crystal  case  theory  remark  result
substitutional Cu at an Al site of the coincidence interface joining Al-terminated θ-phase CuAl<sub>2</sub>(001) to Ta-terminated WC-structured TaN(0001)  single antisite per 1.08 nm², domain-matched 3:15 in surface cells, rotated 15°, residual strain of 0.1% and -3.7% in the TaN  GGA-PBEsol  the same calculation in r2SCAN missed its lab check; an idealized interface, with no sites tried inside the TaN; the conductor would break within itself first; the fracture surfaces are metastable  Rice-Wang change in the work of separation per antisite atom (negative if embrittling) (antisite atom on the CuAl2 fracture surface) -0.57 eV
Al substituting for Ir at the coincidence interface of IrAl(110) with O-terminated α-quartz SiO2(0001)  one antisite atom per 1.27 nm², matched at 10:6 surface cells, rotated by 0°, SiO2 strained by 1.4% and -0.6%  RPBE  the same calculation in r2SCAN missed its lab check; an idealized interface, with no sites tried inside the SiO2; the partner has distorted; the conductor would break within itself first; the fracture surfaces are metastable; the bare oxygen-rich face may have a lower form  Rice-Wang change in the work of separation per antisite atom (negative if embrittling) (antisite atom on the IrAl fracture surface) 0.70 eV
Si substituting for W at the coincidence interface of tetragonal WSi<sub>2</sub>(110) with Ti-terminated TiN(111)  single antisite per 0.71 nm², domain-matched 4:9 in surface cells, rotated 0.2°, residual strain of 1.2% and 0.4% in the TiN  GGA-PBEsol  the same calculation in r2SCAN missed its lab check; an idealized interface, with no sites tried inside the TiN; the conductor would break within itself first  Rice-Wang change in the work of separation per antisite atom (negative if embrittling) (antisite atom on the TiN fracture surface) -0.60 eV
Si substituting for Ni at the coincidence interface of Si-terminated NiSi2(111) with N-terminated TiN(111)  single antisite per 0.88 nm², domain-matched 7:12 in surface cells, rotated 10.9°, residual strain of -2.8% and -2.8% in the TiN  r²SCAN  this method missed its lab check; an idealized interface, with no sites tried inside the TiN; the conductor would break within itself first; the fracture surfaces are metastable  Rice-Wang change in the work of separation per antisite atom (negative if embrittling) (antisite atom on the NiSi2 fracture surface) -1.68 eV; change in the work of separation per area (antisite atom on the NiSi2 fracture surface) -0.31 J/m²